crystal; space group; theory; remark; B/G; longitudinal speed of sound [km/s]; sound velocity v_T (shear mode) [km/s]; v_m [km/s]; Debye temperature θ_D [K]; κ_L,min [W/(m·K)]
C14H14O2S; Pc; r²SCAN+rVV10; -; 1.83; 3.63; 2.04; 2.27; 323; 0.98
cubic Co28 Ni1; No. 217; r²SCAN; metallic, and in good metals electrons carry most of the heat; 3.13; 5.87; 2.78; 3.13; 421; 1.3
monoclinic Br2 Ca1 O2 Pb2; No. 12; r²SCAN+rVV10; -; 1.95; 2.79; 1.54; 1.72; 178; 0.39
cubic antiperovskite Ba3AsN; -; r²SCAN+rVV10; -; 1.48; 3.98; 2.37; 2.63; 248; 0.49
triclinic Au1 F16 H4 Sb2; No. 2; r²SCAN+rVV10; -; 2.12; 2.74; 1.47; 1.64; 214; 0.61
tetragonal Ag5 Ca1 Y4; No. 123; r²SCAN; metallic, and in good metals electrons carry most of the heat; 2.33; 3.92; 2.05; 2.29; 236; 0.53
orthorhombic Al9 Ga2 La3; No. 71; r²SCAN; metallic, and in good metals electrons carry most of the heat; 1.47; 5.48; 3.27; 3.62; 391; 0.88
trigonal Ga1 Ir1 O6 Y1; No. 163; r²SCAN; -; 2.34; 6.13; 3.20; 3.58; 464; 1.3